Simulation summary

We ran r2SCAN meta-GGA on an O atom (bonded to 3 In; 3.74 Å from the defect) at interstitial H (charge -1; as a hydroxyl; nearest metals Zn at 2.3 Å, In at 2.5 Å, In at 2.6 Å, In at 3.0 Å and Ga at 3.5 Å) in amorphous InGaZnO4 of low density (5.53 g/cm³) (remark: not checked against measurements; a learned potential made the glass; metals trap two of the electrons, and in HSE06 such forms are almost never as stable as charge +1; includes a lasting rearrangement of the glass; without the cell's charged background, about 0.2 eV higher per unit of positive charge; with the core hole its sign may differ) and found that its initial-state O 1s binding-energy shift (relative to its element's mean in the defect-free film) is -0.87 eV and its initial-state O 1s binding-energy shift (relative to the same atom without the defect) is -0.35 eV.